Calculated properties

## WSi2 in Fm-3m, cubic
r2SCAN meta-GGA results
density of electronic states g(E) within roughly 0.2 eV on either side of the Fermi level: 0.725 states/eV per atom

## Bi2Cu in I4/mmm, tetragonal, fixed CuIn2 cell
PBE+D3(BJ) results
density of electronic states g(E) within roughly 0.2 eV on either side of the Fermi level: 0.506 states/eV per atom
average Fermi velocity: 9.942 10⁵ m/s

## AlTi in P4/nmm, tetragonal, under uniaxial strain of -0.5% in the [100] direction
DFT (PBEsol) results
remark: without LO-TO splitting
highest optical phonon frequency at Γ: 280 cm⁻¹

## SnAlAu2 in P-6m2, hexagonal, under uniaxial strain of -2.25% in the [0001] direction
PET-OMat-S (machine-learned potential) results
remark: without LO-TO splitting
highest optical phonon frequency at Γ: 188 cm⁻¹